According to PBEsol, Nb₂SbO₇F in #65 has a cell volume per atom of 12 Å^3/atom.

At the vdW-DF-cx level, the (110) facet of PtMgAs in #216 (8.6 Å film) shows a work function Φ of 4.3 eV.

At the LDA level, the neutral Si(Rh) defect (next to 6 Rh, 2 Si and 4 Ti) in Rh₅Ti₂Si in #55 (32-atom cell, from the pure elements) (remark: doubtful: it includes the strain energy of another functional's geometry) shows a defect formation energy of 0.7 eV.

At the MACE-MPA-0 (machine-learned potential) level, Ca6ZnGa in I4/mmm shows a Voigt–Reuss–Hill shear modulus of 15.25 GPa, a Young's modulus (Voigt–Reuss–Hill average) of 37.00 GPa, a C11 of 39.84 GPa, a C12 of 14.54 GPa, a C13 of 14.24 GPa and a C33 of 29.85 GPa.

According to PBEsol, a neutral Pd-on-In antisite in PdCu4In in F-43m (24-atom cell) has a density of electronic states g(E) within roughly 0.4 eV on either side of the Fermi level of 0.395 states/eV per atom.

According to r2SCAN+D4, the (311) facet of alpha-calcium fluoride (9.8 Å film) has an electron affinity (EA) of 1.1 eV.

At the PET-OMat-S (machine-learned potential) level, the (100) facet of PdRhHf₄ in #65 (6.9 Å film) shows a γ_surf of 1.7 J/m2.

According to r2SCAN, a neutral Ga-on-Te antisite (site 1 of 6) in In6GaTe6Se in Cm (42-atom cell, from the pure elements) (remark: doubtful: it includes the strain energy of another functional's geometry) has a defect formation energy of 0.3 eV.

At the r2SCAN level, the neutral Liᵢ defect in ZnRa₂TeO₆ in #225 (30-atom cell) shows a displacement d_max of the most displaced host atom of 0.317 Å.

According to SevenNet-l3i5 (machine-learned potential), the neutral Va(Nb) defect (site 2 of 2) in VNb₂TaN₄ in #156 (32-atom cell, from the pure elements) has a defect formation energy of 2.4 eV.

According to r2SCAN, the neutral V(Ga) defect (7-fold site) in Ga₇Ni₃ in #229 (40-atom cell) has an average outward movement of the atoms coordinating the defect site of -0.063 Å and a displacement d_max of the most displaced host atom of 0.300 Å.

According to r2SCAN, the (101̄0) facet of Sn₄CuAuNi₂ in #164 (3.5 Å film) has a γ_surf of 0.9 J/m2.

According to LDA, ordered Ga₀.₇Al₀.₃ in #2 has a density of electronic states g(E) within roughly 0.4 eV on either side of the Fermi level of 0.392 states/eV per atom.

At the rVV10 level, MnHf₃Sc₃TeSe in #174 shows an orbital magnetic moment of the most magnetic element of -0.015 Bohr magnetons and an alloy formation enthalpy from the P6̄2m parent compounds Sc₃Hf₃MnTe₂ and Sc₃Hf₃MnSe₂ of 4.232 meV per atom.

According to r2SCAN, the Al(Zn) defect (next to 4 Ta and 8 Zn) in Zn₃Ta in #123 (1 in 24) has a substitution energy E_sub of 0.1 eV.

According to r2SCAN, the Ti(Hf) defect in ZnCu₄Hf in #216 (1 in 4) has an a of 6.823 Å, a mean dopant–neighbour distance over the 16 closest atoms of 2.836 Å and a change in cell volume per atom of -1.041 %.

According to r2SCAN, the Hg(Zn) defect (next to 4 Ta and 8 Zn) in Zn₂CuTa in #99 (1 in 16) has a density of electronic states g(E) within roughly 0.4 eV on either side of the Fermi level of 0.388 states/eV per atom.

At the r2SCAN+rVV10 level, TlBeBr₃ in #12 shows a hole effective mass mh* harmonically averaged over directions of 1.399 m_0.

According to vdW-DF3-opt1, Pb4SnSSe4 in C2/m (remark: doubtful: it includes the strain energy of another functional's geometry) has an E_f of -0.6 eV per atom.

According to AM05, HfMg₂GeO₆ in #146 (remark: doubtful: it includes the strain energy of another functional's geometry) has an alloy formation enthalpy from the R3̄ parent compounds MgGeO₃ and MgHfO₃ of 29.87 meV per atom.

According to PBEsol, a (001) slab of sodium antimony disulfide (about 11 Å thick, with Tl for the outermost Na) has an electron affinity (EA) of 3.9 eV.

According to QSGW, ZnPdNa₂O₄ in #10 has a calculated band-gap energy of 3.0 eV.

At the r2SCAN level, the (110) surface of OsSi2 in Cmce (9.5 Å film) shows a γ_surf of 1.7 J/m2.

According to rVV10, a nanosheet of HgPH₃ in #11 (1 layer) has an electron affinity (EA) of 3.1 eV.